First-principles data

Within DFT-LDA, AlTl₃Ca₂ (Cm, no. 8) is found to have a ΔE_f of -0.37 eV/atom.